Calculated properties

Compound; Case; Method; Remark; Transition-state destabilisation relative to the clean surface, both energies referenced to the gas (positive = less stable) [eV]
the reaction Ru(C6H6)(chd)* → Ru(cyclo[CH2CHCHCHCHCH])(C6H6)* + H* on Ru(0001) precovered with 10.1 H per nm²; 1.59 nm² cell, chd: 1,3-cyclohexadiene; RPBE//rev-vdW-DF2; the search may have missed a lower arrangement of the layer; 0.21